First-principles data

When AgCuS (silver copper sulfide) (Cmcm, No. 63) is calculated with DFT-r2SCAN, the calculated density is 6.14 g/cc, the energy above the lowest-energy combination of other phases is 17 meV atom⁻¹ and the E_coh is 3.42 eV per atom. As measured, it has a density of 6.26 g/cm³ (stromeyerite, calculated from X-ray cell).
When LiSrSb (P-6m2, No. 187) is calculated with r²SCAN+rVV10, the calculated density is 4.21 g/cc and the E_coh is 3.15 eV per atom.
When half-Heusler LiGaSn (F-43m) is calculated with DFT-r2SCAN, the calculated density is 5.12 g/cc, the E_coh is 2.87 eV per atom and the D(EF) is 0.025 per eV per atom.
When BaZnO2 (barium zincate) (C2/c, No. 15) is calculated with DFT-r2SCAN, the calculated density is 5.30 g/cc and the E_coh is 4.37 eV per atom.
We ran r²SCAN+D4 on CuNbCl3F3 (R3) and found that its calculated density is 3.06 g/cc.
We ran DFT-r2SCAN on Ba2Cu2I (P-6m2) and found that its calculated density is 5.35 g/cc, its energy above the lowest-energy combination of other phases is -33 meV atom⁻¹, its E_coh is 3.31 eV per atom and its D(EF) is 0.76 per eV per atom.
When K2Cd(SeO3)2 (R-3m, No. 166) is calculated with DFT-r2SCAN, the calculated density is 4.16 g/cc, the energy above the lowest-energy combination of other phases is -28 meV atom⁻¹ and the E_coh is 3.67 eV per atom.
We ran DFT-r2SCAN on TiBeH (P4/nmm, No. 129) and found that its calculated density is 3.49 g/cc, its energy above the lowest-energy combination of other phases is 157 meV atom⁻¹, its E_coh is 3.85 eV per atom and its D(EF) is 0.49 per eV per atom.
When Ti4NiH5 (I-4m2) is calculated with DFT-r2SCAN, the calculated density is 4.74 g/cc, the energy above the lowest-energy combination of other phases is 37 meV atom⁻¹, the E_coh is 3.96 eV per atom and the D(EF) is 0.59 per eV per atom.
When Ba3SrB8S16 (P422) is calculated with DFT-r2SCAN, the calculated density is 3.10 g/cc, the energy above the lowest-energy combination of other phases is 25 meV atom⁻¹ and the E_coh is 4.86 eV per atom.
When Pb3SnPo4 (Pm-3m) is calculated with DFT-r2SCAN, the calculated density is 8.98 g/cc, the energy above the lowest-energy combination of other phases is 5 meV atom⁻¹, the E_coh is 2.84 eV per atom and the D(EF) is 0.00 per eV per atom.
When Sc2Ir (Pnma, No. 62) is calculated with DFT-r2SCAN, the calculated density is 7.83 g/cc, the energy above the lowest-energy combination of other phases is 25 meV atom⁻¹, the E_coh is 5.89 eV per atom and the D(EF) is 1.24 per eV per atom.
We ran DFT-r2SCAN on KHfF5 (P-1) and found that its calculated density is 4.76 g/cc, its energy above the lowest-energy combination of other phases is 13 meV atom⁻¹ and its E_coh is 5.51 eV per atom.
We ran DFT-PBEsol on ScTc3C (Pm-3m) and found that its calculated density is 8.51 g/cc and its D(EF) is 1.39 per eV per atom.
We ran DFT-r2SCAN on MgTeO4 (I41md, No. 109) and found that its calculated density is 5.41 g/cc, its energy above the lowest-energy combination of other phases is 47 meV atom⁻¹ and its E_coh is 4.28 eV per atom.
When YNbN2 (P63/mmc, No. 194) is calculated with DFT-r2SCAN, the calculated density is 7.16 g/cc, the energy above the lowest-energy combination of other phases is 0 meV atom⁻¹ and the E_coh is 6.68 eV per atom.